Calculations on the (100) surface of HfNbSn [I4/mmm] (6.0 Å film) with r²SCAN yield a density of states N(E) averaged over approximately EF ± 0.2 eV of 1.174 states/eV per atom.
With GGA-PBEsol, we obtain for the Sc(Mo) defect (site 1 of 2) in ordered W0.5Mo0.5S2 [No. 8] (1 in 6) (remark: doubtful) a net spin magnetisation per cell of 0.250 μ_B and a maximum site-projected spin moment of 0.092 μ_B.
With vdW-DF-C09, we obtain for the Au(V) defect in spinel Mg2VO4 (1 in 4) a density of states N(E) averaged over approximately EF ± 0.4 eV of 0.357 states/eV per atom and a maximum site-projected spin moment of 0.398 μ_B.
With HSE03, we obtain for the Te(S) defect in lithium ytterbium sulfide [No. 166] (1 in 14) a density of states N(E) averaged over approximately EF ± 0.4 eV of 0.685 states/eV per atom.
Calculations on Ca1 Cl2 O4 [No. 68] with HISS (remark: doubtful) yield a harmonic mean of the directional hole effective masses of 3.221 m₀.
With HSE, we obtain for a (11-20) slab of Co1 Fe3 Ni1 (about 7 Å thick) (remark: not the ground state) a calculated bandgap of 0.00 eV.
Calculations on Cl6 Cs2 Cu1 Pd1 [No. 139] with GGA-PBEsol yield a density of states N(E) averaged over approximately EF ± 0.4 eV of 0.220 states/eV per atom.
Calculations on the neutral Hf(Zr) defect (site 2 of 2) in Hf1 Se8 Ta1 Zr2 [No. 10] (24-atom cell, from the pure elements) with MS0 (remark: doubtful: it includes the strain energy of another functional's geometry) yield a formation energy of 0.17 eV.
With r²SCAN, we obtain for a neutral Fe-on-Ti antisite (13-fold site) in Ti3Fe2Al [P4/mmm] (24-atom cell) a density of states N(E) averaged over approximately EF ± 0.4 eV of 0.650 states/eV per atom, a near-EF spin polarization of 8.38 %, a net spin magnetisation per cell of 7.365 μ_B and a maximum site-projected spin moment of 2.791 μ_B.
With HSEsol, we obtain for Sn substituting for Al in L12 TiAl3 [Pm-3m] (1 in 24) a density of states N(E) averaged over approximately EF ± 0.4 eV of 0.454 states/eV per atom.
With GGA-PBEsol, we obtain for the neutral Sb(As) defect (site 3 of 7) in Al1 As7 Ga7 Sb1 [No. 160] (48-atom cell, from the pure elements) a formation energy of 0.75 eV.
Calculations on Ni1 Rh3 [No. 69] with r2SCAN+rVV10 yield a total magnetic moment per atom of 0.43 μ_B/atom.
Calculations on a sheet of HfZrTiTe6 [Cm] (2 layers) with r2SCAN+D3(BJ) yield a density of states N(E) averaged over approximately EF ± 0.2 eV of 0.276 states/eV per atom.
With HSEsol, we obtain for S2 Se2 Sn1 Zn2 [No. 3] a photon energy at which the absorption coefficient reaches 10 μm⁻¹ of 3.018 eV, a reflectivity at 589 nm of 21.38 %, an index of refraction at 589 nm of 2.713, an imaginary refractive index (589 nm) of 0.132, an index of refraction at 193 nm of 2.410 and an imaginary refractive index (193 nm) of 1.902.
Calculations on ordered Ta0.75Nb0.25P2 [No. 1] with HSE yield a calculated bandgap of 0.00 eV.
Calculations on a free-standing 2D crystal of In2 S1 Se1 Te1 with HSE yield a calculated HOMO-LUMO energy gap ΔEHL of 0.055 eV.